First-principles data

- wurtzite MgS in P63mc: PBEsol calculated density 2.077 g/cc, mean NN distance 2.445 Å, lattice parameter a 4.027 Å, c-axis lattice parameter 6.417 Å, mean distance d_avg of the 4 nearest atoms from the S site 2.447 Å [observed: MgS (cubic, Fm-3m): density 2.68 g/cm³ (298 K)]
- monoclinic HfSe2 (hafnium diselenide) in P21/c, #14: PBE calculated density 7.858 g/cc, mean NN distance 2.669 Å, lattice parameter a 6.424 Å, cell parameter along the b axis 6.694 Å, c-axis lattice parameter 6.696 Å, angle between the a and c axes of the conventional cell 99.01 deg [observed: HfSe2 (P-3m1): density 7.46 g/cm³]